Simulation summary

[DFT (PBEsol)] ScMnFe3Co [R3m]: ΔE_mix vs. F-43m ScMnFe4 and F-43m ScMnCo4 = -4.976 meV per atom, isotropic Poisson ratio (VRH) = 0.285, polycrystalline P-wave velocity = 6.149 km s⁻¹, shear sound speed (polycrystalline) = 3.372 km s⁻¹, elastic Debye temperature θD = 481.3 K